First-principles data

- a-InGaZnO4, Zn atom (bonded to 4 O at 1.91 to 2.03 Å), non-defective cell, melt-quench realization 4: DFT (r2SCAN) (remark: such values missed their lab check; a learned potential made the glass) ⁶⁷Zn quadrupole coupling constant (C_Q) 16.7 MHz, EFG asymmetry parameter η 0.34